Simulation summary

Compound & Case & Functional & Remark & A_iso(⁹³Nb) [MHz] \\
\hline
Si & substitutional Nb dopant, charge -1, spin 1, about Td symmetry, nucleus: Nb with 4 Si at 2.50 Å, part of the defect and with the most spin & PBEsol on HSE06 geometries & transition-metal guests' couplings missed their lab check; much of the isotropic part may be the PAW potential's error; the PAW potential put a test molecule's isotropic part far off; the orbital term is left out, and may be large & 15.3 \\